| crystal | space group | functional | formation energy of a 5 nm particle, from slabs that a learned potential relaxed and DFT didn't [eV per atom] |
|---|---|---|---|
| V7Te | Im-3m | r2SCAN, with faces that a learned potential relaxed and DFT didn't | 0.233 |